Computed values

InGaSSe, two-dimensional crystal, under an in-plane biaxial strain of -0.75% by GGA-PBEsol → lowest Γ-point phonon frequency excluding acoustic modes (imaginary reported as negative) 51.11 1/cm
SnSe2 in P42/mnm by MACE-MPA-0 (machine-learned potential) → lowest Γ-point phonon frequency excluding acoustic modes (imaginary reported as negative) -52.27 1/cm
α-SnO, -1.6% biaxial strain parallel to (100) by LDA → lowest Γ-point phonon frequency excluding acoustic modes (imaginary reported as negative) 113.7 1/cm
yttrium gallium aluminum nitride (YGaAlN3) in No. 107 by SevenNet-0+D3(BJ) (machine-learned potential) → lowest Γ-point phonon frequency excluding acoustic modes (imaginary reported as negative) -195.6 1/cm
TaNb2AsO10 in No. 99 by SevenNet-l3i5 (machine-learned potential) → lowest Γ-point phonon frequency excluding acoustic modes (imaginary reported as negative) -198.7 1/cm
lead yttrium niobium oxide (Pb2YNbO6) in No. 225, keeping the Ba2YNbO6 lattice by LDA → lowest Γ-point phonon frequency excluding acoustic modes (imaginary reported as negative) -194.8 1/cm
Se in No. 152 by PET-OMat-S+D3(BJ) (machine-learned potential) → lowest Γ-point phonon frequency excluding acoustic modes (imaginary reported as negative) 114.3 1/cm
lithium calcium manganese oxide (Li2CaMn3O8) in No. 166 by GGA-PBE → lowest Γ-point phonon frequency excluding acoustic modes (imaginary reported as negative) 98.66 1/cm
Mg3Sb2P4 in P-43m, +3.6% biaxial strain in the (001) plane, other dimensions held by GGA-PBEsol → lowest Γ-point phonon frequency excluding acoustic modes (imaginary reported as negative) 50.15 1/cm
CuCd in Pm-3m, +1% biaxial strain in the (001) plane by optB88-vdW → lowest Γ-point phonon frequency excluding acoustic modes (imaginary reported as negative) 144.3 1/cm
LuYGa2O6 in Imm2 by MACE-MPA-0 (machine-learned potential) → lowest Γ-point phonon frequency excluding acoustic modes (imaginary reported as negative) -88.75 1/cm
wurtzite InAs in No. 186, ε_biax = +1% in the (11-20) plane, all other strains zero by GGA-PBEsol → lowest Γ-point phonon frequency excluding acoustic modes (imaginary reported as negative) 38.47 1/cm
intermetallic YScPb in No. 139 by GGA-PBE → lowest Γ-point phonon frequency excluding acoustic modes (imaginary reported as negative) 56.82 1/cm
WMoP3Sb in No. 8 by PET-MAD-S 1.6 (machine-learned potential) → lowest Γ-point phonon frequency excluding acoustic modes (imaginary reported as negative) 133.0 1/cm
RuCoAl2 in P4/mmm by MACE-MPA-0 (machine-learned potential) → lowest Γ-point phonon frequency excluding acoustic modes (imaginary reported as negative) 164.2 1/cm
GaAlNP in Pmm2 by GGA-PBE → lowest Γ-point phonon frequency excluding acoustic modes (imaginary reported as negative) 121.9 1/cm